First-principles data

According to HSE06+D3(BJ), triclinic C13H17I2N5O2Pt in P-1 has a formation energy of -0.19 eV per atom.
According to HSE06, stibivanite-2M (Sb2VO5) (moments aligned ferromagnetically) (remark: doubtful: it includes the strain energy of another functional's geometry) has a formation energy of -1.83 eV per atom.
According to BEEF-vdW, monoclinic K2TaNbO6 in Cm has a formation energy of -2.65 eV per atom.
At the RPA@r2SCAN level, rhombohedral CaSn2 in R-3m shows a formation energy of -0.49 eV per atom.
At the r2SCAN+SOC level, TiMo in C2/m shows a formation energy of -0.11 eV per atom.
According to TM, Co6IrPt in P4/mmm (remark: doubtful: it includes the strain energy of another functional's geometry) has a formation energy of 0.02 eV per atom.
According to SOGGA, tetragonal FePt3Zn2 in P4/mmm has a formation energy of -0.35 eV per atom.
At the r2SCAN level, monoclinic Cu2HfTe3 in C2/m shows a formation energy of -0.56 eV per atom.
According to RPA@r2SCAN, trigonal Sr3As2 in P-3m1 (remark: doubtful: it includes the strain energy of another functional's geometry) has a formation energy of -1.26 eV per atom. In the lab, Sr3As2 (phase not stated) shows a formation enthalpy of -147.3 kcal/mol (298 K).
At the r2SCAN level, rhombohedral Pb3Si13 in R3m shows a formation energy of 0.25 eV per atom.
According to PET-OMat-S (machine-learned potential), rhombohedral Sb2AsTe in R-3m has a formation energy of 0.03 eV per atom.
According to SevenNet-l3i5 (machine-learned potential), tetragonal LiSr2AuO4 in P4/mmm has a formation energy of -1.87 eV per atom.
According to TM, tetragonal Co8Cu in I4/mmm (remark: doubtful: it includes the strain energy of another functional's geometry) has a formation energy of 0.05 eV per atom.
According to optB88-vdW, orthorhombic SnGaH5 in Immm (remark: doubtful: it includes the strain energy of another functional's geometry) has a formation energy of 0.26 eV per atom.
According to r2SCAN+rVV10, orthorhombic SiC in Imm2 has a formation energy of 0.78 eV per atom. In experiments on SiC (β, F-43m), the formation enthalpy is -65.27 kJ/mol (298.15 K).
According to r2SCAN, AuAs3O8 in C2/m (remark: doubtful) has a formation energy of -1.02 eV per atom.
At the r2SCAN+rVV10 level, orthorhombic Ge2Te3 in Pnma shows a formation energy of 0.00 eV per atom.
At the LDA level, hexagonal Hf2InO in P63/mmc (remark: doubtful: it includes the strain energy of another functional's geometry) shows a formation energy of -1.48 eV per atom.
At the MS-B86bl level, cubic Sr2CoPO6 in Fm-3m shows a formation energy of -2.00 eV per atom.
At the r2SCAN level, HfAu2 in I4/mmm shows a formation energy of -0.61 eV per atom.
At the r2SCAN level, Ti5In in Cmmm shows a formation energy of -0.11 eV per atom.
According to RPA@r2SCAN, cubic MgAu2Ga in Fm-3m has a formation energy of -0.34 eV per atom.
According to r2SCAN, tetragonal MgLiP in P4/nmm has a formation energy of -0.79 eV per atom.
According to PBEsol, Ni7Au2 in P-31m has a formation energy of 0.13 eV per atom.